DFT results

Compound  Symmetry  System  Method  Result
Ge3O8Pb  Cmmm  -  HSE03  calculated minimum direct band gap 1.426 eV
Bi2Sb4Te9  P-3m1  under biaxial strain of -3% in the (0001) plane  PET-MAD-S 1.6+D3(BJ) (machine-learned potential)  mean atomic volume 32.5 Å³ per atom